First-principles data

Crystal  System  Functional  Remark  ¹⁷O quadrupole coupling C_Q (eQV_zz/h) [MHz]
a-InGaZnO$_{4}$  O atom (bonded to 2 In and 2 Zn; 2.89 Å from the defect) at interstitial H (charge -1; as H on metal; nearest metals Zn at 1.8 Å, In at 1.8 Å, In at 2.6 Å, In at 3.2 Å and Ga at 3.3 Å)  HSE06 on r2SCAN geometries  such values missed their lab check; a learned potential made the glass; usually not the lowest form at this charge; includes a lasting rearrangement of the glass; the sign means little, as η is near 1  3.72